With r2SCAN+U+rVV10, we obtain for GdCrI$_{6}$ in C2 a magnetization of 0.37 T.
Calculations on Tl$_{3}$Cr$_{2}$HfS$_{6}$ in C2/m with r2SCAN yield a magnetization of 0.28 T and a spin polarization at E$_{F}$ of 11 %.
Calculations on Ce3PuO4Cl4 in P4mm with r2SCAN+U yield a magnetization of 0.41 T.
With r2SCAN, we obtain for Ba6Y3Cu9O20 in P-1 a magnetization of 0.004 T and a spin polarization at E$_{F}$ of 43 %.
With r2SCAN, we obtain for VFe5Ni6 in C2/m a magnetization of 1.36 T and a spin polarization at E$_{F}$ of -28 %.
Calculations on Ba$_{2}$RhPt in R3m with r2SCAN+rVV10 yield a magnetization of 0.050 T and a spin polarization at E$_{F}$ of 42 %.
With r2SCAN+U, we obtain for K$_{2}$PuCl$_{5}$ in Pnma a magnetization of 0.26 T.
With r2SCAN+U, we obtain for K2NiPt3O6 in R-3m a magnetization of 0.24 T and a spin polarization at E$_{F}$ of -98 %.
With r2SCAN+rVV10, we obtain for Sr$_{3}$Sb in Pnma a magnetization of 0.068 T and a spin polarization at E$_{F}$ of 98 %.
Calculations on Na$_{4}$FePtO$_{6}$ in C2 with r2SCAN+U yield a magnetization of 0.35 T and a spin polarization at E$_{F}$ of 100 %.
Calculations on CsKNbF$_{6}$ in P$\bar{3}$1c with r2SCAN yield a magnetization of 0.058 T.
Calculations on Ra2NpS6 in P42/nmc with r2SCAN+rVV10 yield a magnetization of 0.14 T.